DFT results

Compound  Symmetry  System  Theory  Shortest O-Mo distance [Å]
Mo  Im-3m  Cu_Mo-O_i pair, 108-site cell, 2.66 Å separation, no common host neighbours, O with 5 Mo neighbours  r2SCAN  1.93